ZnTa5 (No. 189) by PBEsol => lowest q = 0 optical phonon frequency ν_opt (minus sign if imaginary) -57.43 cm^-1
AlSiS3 (No. 162) by r2SCAN+D3(BJ) (remark: without LO-TO splitting) => highest Γ-point phonon frequency 625 cm^-1
Ti2CuNi3Al2 (P-4m2) by LDA => heat of formation -0.59 eV per atom
Al2CaTe4 (No. 97) by PBEsol => elastic constant C13 17.23 GPa, elastic constant C33 86.36 GPa, elastic constant C44 20.91 GPa, ν (Hill average) 0.275
CdHgSeTe (R3m), +3% biaxial strain in the (0001) plane by HSE06 => calculated lowest direct band-gap energy E_dir 0.279 eV, total energy per atom referenced to zero strain 13.90 meV atom⁻¹, average in-plane stress (tensile positive) 2.252 GPa
CaMgTe2 (P-4m2) by PBEsol => volume 38.0 Å³ per atom
SnAg4Co (No. 12) by r2SCAN => Co-site bond length averaged over the 12 nearest neighbours 2.889 Å
PtAgRuTi (No. 47) by PBEsol+DMFT => long-time d-shell moment in the paramagnet (maximum over sites) 0.255 μ_B, largest instantaneous d-electron local moment 1.574 μ_B, quasiparticle mass enhancement factor m*/m_b 1.207
WTa7 (No. 65) by r2SCAN => lowest q = 0 optical phonon frequency ν_opt (minus sign if imaginary) 98.06 cm^-1
ordered Ir3Si0.5Ge0.5 (No. 121) by PBEsol => volume 13.9 Å³ per atom
PtZn5V2 (No. 21) by r2SCAN (remark: without LO-TO splitting) => highest Γ-point phonon frequency 252 cm^-1
Ba2LaTaO6 (I4/m) by r2SCAN => volume 16.2 Å³ per atom
ordered Ga0.5Al0.5BSb2 (No. 25), under biaxial strain of +1% in the (001) plane by PET-OMat-S (machine-learned potential) => volume 24.2 Å³ per atom
Zn3CoN (P4/mmm) by SevenNet-0 (machine-learned potential) => lowest q = 0 optical phonon frequency ν_opt (minus sign if imaginary) -55.65 cm^-1
ordered CdS0.25Se0.25Te0.5 (No. 111) by PBE0 => calculated bandgap energy 1.96 eV
SnCd3S4 (No. 121), using the Cd3SnSe4 cell parameters by HSE06 => calculated lowest direct band-gap energy E_dir 2.404 eV
wurtzite MgTe by PBEsol on HSE06 bands + SOC => μ_n (directional avg., T = 300 K) 418.4 cm²/(V s), electron mobility (⊥ c, 300 K) 417.4 cm²/(V s), c-axis electron mobility at room temperature 420.4 cm²/(V s), hole mobility μ_h at room temperature (averaged over directions) 28.00 cm²/(V s), 300 K ab-plane hole mobility μ_h 26.58 cm²/(V s), hole drift mobility μ_p (∥ c, T = 300 K) 30.84 cm²/(V s)
ZrTi3Si4 (Pm) by PBEsol => Debye temperature from elastic wave velocities 615.2 K
LiZnPO4 (I-4), -1% uniaxial strain along [100] by PBEsol => total energy per atom referenced to zero strain 0.204 meV atom⁻¹, σ_uniaxial (tensile > 0) -0.543 GPa
Ti2Ag2C (R-3m) by PBEsol => volume 14.4 Å³ per atom
GaAlB2P4 (Pm) by r2SCAN (remark: doubtful) => electron effective mass 0.33 m_e
Ti2Ba3S7 (No. 139) by PBEsol => volume 23.3 Å³ per atom
Zn2RhV5 (No. 115) by LDA (remark: doubtful: it includes the strain energy of another functional's geometry) => heat of formation -0.14 eV per atom
CsAuMnTe2 (Cmme), on the lattice of CsAuHgTe2 by PBEsol+DMFT => long-time d-shell moment in the paramagnet (maximum over sites) 4.830 μ_B, largest instantaneous d-electron local moment 4.848 μ_B